Computed values

formula  space group  theory  bulk modulus [GPa]
Al4C2SeS  I-4  r2SCAN  115
Sr2Ta2O7  Cmc21  r2SCAN+rVV10  117
Na2AuBi  Cmcm  r2SCAN  26
tetragonal intermetallic CuAl5  P4/mmm, #123  r2SCAN  103
tetragonal intermetallic Pd8Al21  I4_1/a, #88  r2SCAN  126
hexagonal calcium magnesium nickel arsenide (Ca2Mg2NiAs3)  P6_3/mmc, #194  r2SCAN  63
AlSiSe  R-3m  r2SCAN  28
monoclinic ScGeTe3  P2_1/m, #11  r2SCAN+rVV10  30
Zr3O3N2  Cmcm  r2SCAN+rVV10  187
tetragonal barium hafnium oxide (Ba3Hf2O7)  I4/mmm, #139  r2SCAN+U  135
orthorhombic holmium gallium sulfide (Ho3GaS6)  Cmc2_1, #36  r2SCAN  72
monoclinic palladium platinum germanide (PdPtGe2)  P2_1/m, #11  r2SCAN  145
AgMg4Ti5O16  P1  r2SCAN  128
orthorhombic rubidium molybdenum fluoride (Rb2MoF8)  Pnma, #62  r2SCAN+rVV10  27
tetragonal intermetallic Y2Au2In  P4/mbm, #127  r2SCAN  89
trigonal magnesium zinc oxide (Mg2ZnO3)  P-3m1, #164  r2SCAN+rVV10  178
cubic ordered Ga0.75Al0.25Sb  P-43m, #215  r2SCAN+rVV10  56
monoclinic zinc beryllium telluride (ZnBe2Te3)  Cc, #9  r2SCAN+rVV10  58
orthorhombic indium gallium aluminum antimonide (InGaAlSb3)  Imm2, #44  r2SCAN+rVV10  53
SiTe  R3m  r2SCAN  38
monoclinic SrCaCrNbO6  Pc, #7  PBEsol  179
cubic magnesium molybdenum oxide (MgMo2O4)  Fd-3m, #227  r2SCAN+U  158
cubic zirconium titanium tin oxide (Zr12TiSn3O32)  I-43m, #217  r2SCAN  227
rhombohedral lithium bismuth tin telluride (LiBiSn3Te5)  R3m, #160  r2SCAN+rVV10  36